Crystal  Case  Method  Remark  Result
O vacancy in the vicinity of the a-InGaZn4O7/a-Al2O3 interface  0.2 Å deep in the a-InGaZn4O7 layer measured from interface 2, bonded to 1 Al, 1 In and 1 Zn  DFT-HSE06  one site in one model; a metastable level; the glass itself may hold the carrier; this method missed its lab check  Et − Ev (+1/0), a-InGaZn4O7 2.09 eV; (+1/0) charge transition level below the CBM of amorphous InGaZn4O7 0.38 eV; Et − Ev (+1/0), a-Al2O3 2.20 eV; (+1/0) charge transition level below the CBM of amorphous Al2O3 3.24 eV
hydrogen interstitial near the heterointerface of an amorphous HfO2 film on amorphous InGaZn4O7  host a-InGaZn4O7, depth from interface 1: 3.4 Å, bonded neighbors: 1 O at q = +1, 2 Zn at q = -1  DFT-r2SCAN  one site in one model; one charge is only metastable; the same calculation in HSE06 missed its lab check  Et − Ev (+1/-1), a-InGaZn4O7 2.44 eV